Simulation summary

Compound; Space group; System; Functional; Remark; Result
WSi₂; I4/mmm; isolated [001] nanowire with a diameter of 0.63 nm, made, 18 atoms per repeat, as W6Si12; r2SCAN; -; electronic density of states at the Fermi energy, N(EF) 0.578 states/(eV atom)
MoSi₂; I4/mmm; H atoms randomly occupying interstitial sites, 5.8 per 100 lattice sites; LDA on PBEsol geometries; -; electronic density of states at the Fermi energy, N(EF) 0.20 states/(eV atom)
MoP; P6̄m2; self-supporting film (orientation (0001), thickness 1.75 nm), 11 atomic layers, both faces Mo-terminated, with 5.5 F atoms/nm² adsorbed in an ordered layer on the top face; r2SCAN; -; density of states at the Fermi energy per conductor atom 0.526 states/(eV atom)
NbSi2; P6222; randomly placed Si atoms on Nb sites, 12.2 per 100 lattice sites, or 37% of the Nb sites; r2SCAN on PBEsol geometries; the lattice partly rebuilt itself on relaxing; electronic density of states at the Fermi energy, N(EF) 0.32 states/(eV atom)
Cu; Fm3̄m; self-supporting film (orientation (100), thickness 0.72 nm), 4 atomic layers, with 7.8 F atoms/nm² adsorbed in an ordered layer on the top face; RPBE on rescaled r2SCAN geometries; -; density of states at the Fermi energy per conductor atom 0.279 states/(eV atom)
Nb; Im3̄m; isolated [110] nanowire with a diameter of 1.34 nm, made, 36 atoms per repeat; PBEsol on rescaled r2SCAN geometries; functionals differ widely on its moments; electronic density of states at the Fermi energy, N(EF) 1.40 states/(eV atom)
CoSi₂; Fm3̄m; random substitution of silicon by boron, 5.8 per 100 lattice sites, or 9% of the Si sites; LDA on PBEsol geometries; many defects may have changed form on relaxing; electronic density of states at the Fermi energy, N(EF) 0.32 states/(eV atom)
IrSi; Pnma; isolated [100] nanowire with a diameter of 0.95 nm, made, 28 atoms per repeat, as Ir14Si14; r2SCAN; -; electronic density of states at the Fermi energy, N(EF) 0.585 states/(eV atom)